Formula; Space group; Case; Functional; Result
InTaS2Se2; Pm; -; PBE+D3(BJ); mean atomic volume 23 Å3/atom
wurtzite AlSb; P63mc; (10-10) surface, 11.3 Å film; DFT-PBEsol; "avg. NN distance r_NN 2.641 angstrom; separation of the film's two opposite outermost atomic planes 9.379 angstrom; min. internuclear distance 2.586 angstrom"